Simulation summary

- Mn3SnGe2 (P6/mmm): DFT (PBEsol) V/N 15 Å3/atom